Calculated properties

Crystal	Symmetry	Case	Theory	Remark	Result
F-terminated monoclinic HfO2(001) (7.6 bridging F/nm²)	-	Hf atom (bonded to 4 Cl, and to O and F of the surface) of intact adsorbed HfCl4, coverage 0.95 per nm²	r2SCAN on r2SCAN+rVV10 geometries	one of several forms of this termination; the surface is metastable, as it has a lower form	Bader charge on Hf in the ground state 2.45 e; Bader atomic charge q(Hf) in the core-hole final state, hole charge counted 2.49 e; gain in QTAIM electron population of the adsorbate due to the core hole (exaggerates the charge transfer) 0.26
β-Si3N4(0001) with 6.0 NH2 and 6.0 NH per nm²	-	Hf atom (in Cl3Hf; bonded to 3 Cl, and to 4 N of the surface) of the adsorbed product of the step N-H* + HfCl4 → N-HfCl3* + HCl, coverage 0.67 per nm²	r2SCAN on r2SCAN+rVV10 geometries	the product may have lower forms	Bader charge on Hf in the ground state 2.46 e
HfZrO4	Pc	N on O's site, polar orthorhombic phase, Hf and Zr in alternate (001) planes, charge -1, on the O site with 2 Hf at 2.12 to 2.24 Å and 2 Zr at 2.15 to 2.26 Å	r2SCAN	-	Bader effective charge of an individual Hf atom at a distance of 2.1 Å from the defect center 2.61 e; Bader effective charge of an individual Zr atom at a distance of 2.1 Å from the defect center 2.60 e; Bader effective charge of an individual Zr atom at a distance of 2.2 Å from the defect center 2.62 e; Bader effective charge of an individual Hf atom at a distance of 2.2 Å from the defect center 2.62 e; O Bader charge averaged over 3 atoms located 2.6 Å from the center of the defect -1.33 e; O Bader charge averaged over 2 atoms located 2.7 Å from the center of the defect -1.33 e
Si(100)-(2×1), with one H on each dimer atom	-	Hf atom (bonded to 4 Cl and H) of intact adsorbed HfCl4, coverage 0.85 per nm²	r2SCAN on r2SCAN+rVV10 geometries	-	Bader charge on Hf in the ground state 2.31 e
hydroxylated α-Al2O3(0001) surface with 15.3 bridging OH groups per nm²	-	Hf atom (bonded to 4 Cl, and to 3 O of the surface) of intact adsorbed HfCl4, coverage 0.73 per nm²	r2SCAN on r2SCAN+rVV10 geometries	-	Bader charge on Hf in the ground state 2.53 e; Bader atomic charge q(Hf) in the core-hole final state, hole charge counted 2.54 e; gain in QTAIM electron population of the adsorbate due to the core hole (exaggerates the charge transfer) 0.32
hydroxylated α-cristobalite SiO2(101) (single silanols, 4.9 OH/nm²)	-	Hf atom (in C6H19BHfN3O2; bonded to 3 N and O, and to O of the surface) of the adsorbed product of the step B-O-H* + Hf(NMe2)4 → B-O-Hf(NMe2)3* + HNMe2 (earlier: BCl3 binds at O-H and loses Cl as HCl, then H2O replaces the grafted group's Cl with OH, releasing HCl (twice)), coverage 0.61 per nm²	r2SCAN on r2SCAN+rVV10 geometries	the product may have lower forms	Bader charge on Hf in the ground state 2.41 e; Bader atomic charge q(Hf) in the core-hole final state, hole charge counted 2.43 e; gain in QTAIM electron population of the adsorbate due to the core hole (exaggerates the charge transfer) 0.10
monoclinic HfO2(010) sandwiched between TiN(001) electrodes	-	Hf atom (bonded to 5 O at 1.96 to 2.29 Å, 1 H at 2.07 Å and 1 N at 2.29 Å; bonded to the added H; 2.5 Å into the monoclinic HfO2(010) from the electrode's outer plane) at interstitial H (1.7 Å into the monoclinic HfO2(010) from the electrode's outer plane) in a stack	r2SCAN	one small model of the interface; the stack has a lower, rebuilt form; includes a wider rearrangement of the stack; atoms move off their sites	Bader charge on Hf in the ground state 2.59 e; number of screening electrons drawn onto the core-hole atom in states within roughly 1 eV of the Fermi energy 0.52
O-precovered Ru(0001) (0.25 ML, hcp sites, 2×2)	-	Hf atom (bonded to 4 Cl, and to O of the surface) of intact adsorbed HfCl4, coverage 0.99 per nm²	r2SCAN on r2SCAN+rVV10 geometries	-	Bader charge on Hf in the ground state 2.33 e; Bader atomic charge q(Hf) in the core-hole final state, hole charge counted 2.15 e; gain in QTAIM electron population of the adsorbate due to the core hole (exaggerates the charge transfer) 0.98
amorphous layers of HfO2 and SiO2 between TiN(001) contacts with 1.7 × 10¹⁴ cm⁻² of additional oxygen	-	Hf atom (bonded to 6 O at 2.00 to 2.25 Å; bonded to the added O; 2.9 Å into the amorphous HfO2 from the electrode's outer plane) at interstitial O (2.0 Å into the amorphous HfO2 from the electrode's outer plane) in a stack	r2SCAN	one small model of the interface; includes a wider rearrangement of the stack; atoms move off their sites	Bader charge on Hf in the ground state 2.72 e; number of screening electrons drawn onto the core-hole atom in states within roughly 1 eV of the Fermi energy 0.40